Simulation summary

When Co$_5$Hf (space group F$\bar{4}$3m) is calculated with HSE06 hybrid DFT, the density of states within about 0.2 eV of the Fermi energy is 0.751 states/eV per atom, the spin polarisation of the electronic states near the Fermi level is -42.65 % and the maximum site-projected spin moment is 1.940 Bohr magnetons.
When HgAg$_2$Yb$_3$Ge$_3$ (space group Ima2) is calculated with GGA-PBEsol, the energy relative to the Amm2 ordering is 4.126 meV per atom.
We ran AM05 on copper aluminium disulphide (CuAlS$_2$) (space group R3m) and found that its formation energy from the elements is -0.64 eV/atom.
When HfPd (space group P4/nmm) (+1.5% biaxial strain in the (110) plane) is calculated with PET-OMat-S (machine-learned potential), the V/N is 18.8 Å^3/atom.
When NbB$_{12}$ (space group Fm$\bar{3}$m) is calculated with HSE06 hybrid DFT, the density of states within about 0.4 eV of the Fermi energy is 0.121 states/eV per atom.
We ran HSE12 on tetragonal perovskite potassium trifluoromanganate (space group I4/mcm) (+3% uniaxial strain along [001]) (remark: not the ground state) and found that its computed E$_g$ is 4.51 eV.
We ran r2SCAN meta-GGA on ZnGa2SnN4 (space group Pm) and found that its bulk modulus B$_0$ is 170 GPa.
When Ti5Pb3 (space group P63/mcm) is calculated with DFT-LDA, the density of states within about 0.4 eV of the Fermi energy is 1.107 states/eV per atom.
We ran r2SCAN+rVV10 on ordered W$_{0.5}$Mo$_{0.5}$O$_2$ (space group Amm2) (remark: doubtful) and found that its CBM effective mass is 0.62 mₑ.
When Ga$_3$B$_5$N$_6$Sb$_2$ (space group Pm) (at 5 GPa) is calculated with GGA-PBEsol, the V/N is 11.6 Å^3/atom.
When Mo$_2$VSi$_3$C$_6$ (space group P3m1) (+3% uniaxial strain along [1-100]) is calculated with r2SCAN meta-GGA, the V/N is 11.4 Å^3/atom.
We ran SevenNet-l3i5 (machine-learned potential) on UKF$_6$ (space group R$\bar{3}$) and found that its arithmetic mean of the Voigt and Reuss shear moduli is 5.42 GPa, its Young's modulus E in the Hill approximation is 14.24 GPa, its elastic stiffness constant C$_{11}$ is 24.51 GPa, its elastic stiffness constant C$_{12}$ is 12.17 GPa, its elastic stiffness constant C$_{13}$ is 5.23 GPa and its elastic stiffness constant C$_{33}$ is 21.80 GPa.
We ran PET-OMat-S (machine-learned potential) on AlFe$_6$Ge (space group P4/mmm) and found that its elastic stiffness constant C$_{44}$ is 109.6 GPa and its Poisson's ratio (Voigt–Reuss–Hill average) is 0.312.
We ran r2SCAN meta-GGA on Ga$_2$PdAu$_2$La (space group P$\bar{3}$m1) and found that its formation energy from the elements is -0.72 eV/atom.
We ran HSE06 hybrid DFT on TiSrBaS$_4$ (space group I4mm) and found that its V/N is 24.3 Å^3/atom.
We ran WC on Ti$_3$SnPb$_2$O$_9$ (space group Cmmm) (remark: doubtful: it includes the strain energy of another functional's geometry) and found that its formation energy from the elements is -2.32 eV/atom.